Simulation summary

formula, symmetry, method, result
MnVAs, Pnma, r2SCAN, minimum Mn–As interatomic distance 2.43 Å; minimum V–As interatomic distance 2.61 Å
GaCa₂RbO₄, Cmcm, r2SCAN, minimum Ga–O interatomic distance 1.82 Å; minimum Ca–O interatomic distance 2.31 Å; minimum Rb–O interatomic distance 2.87 Å
CuGdRaSe₃, Cmcm, r²SCAN+rVV10, minimum Cu–Se interatomic distance 2.46 Å; minimum Gd–Se interatomic distance 2.83 Å; minimum Ra–Se interatomic distance 3.32 Å
PuRbGeS₃, P2₁/m, r²SCAN+rVV10, minimum Ge–S interatomic distance 2.30 Å; minimum Pu–S interatomic distance 2.76 Å; minimum Rb–S interatomic distance 3.34 Å
Pd₅ZrCa₄, P4/mmm, r2SCAN, minimum Zr–Pd interatomic distance 2.82 Å; minimum Ca–Pd interatomic distance 3.01 Å
C12H13N3O4S, P-1, r²SCAN+rVV10, minimum C–S interatomic distance 1.67 Å
PuTlCsTe₃, P2₁/m, r²SCAN+rVV10, minimum Tl–Te interatomic distance 3.04 Å; minimum Pu–Te interatomic distance 3.07 Å; minimum Cs–Te interatomic distance 3.75 Å
V₃MgCu₄KO₁₃, P2₁/m, r2SCAN, minimum V–O interatomic distance 1.66 Å; minimum Cu–O interatomic distance 1.90 Å; minimum Mg–O interatomic distance 2.01 Å; minimum K–O interatomic distance 2.78 Å